DFT results

formula; case; functional; remark; log10 of the net rate per site in s⁻¹, ignoring competing reactions (150 °C); log10 of the net rate per site in s⁻¹, ignoring competing reactions (250 °C); log10 of the net rate per site in s⁻¹, ignoring competing reactions (350 °C)
pristine Ru(0001); "reaction [C3H7O]* + Hf(NMe2)4 → NMe2* + [C3H7O]Hf(NMe2)3 (Hf(NMe2)4 = tetrakis(dimethylamido)hafnium) at a full inhibitor layer of isopropanol (bound by iPrOH → C3H7O* + ½ H2; 3.8 per nm²), 1.57 nm² surface unit cell, gas-phase pressure of 10 Pa"; transition-state theory on r2SCAN+rVV10; "not checked against measurements; from a constrained structure, not a true saddle; the separated products may be too high; the top may be a constrained point on the way into the layer; with estimated vibrations"; -16.1; -14.3; -13.0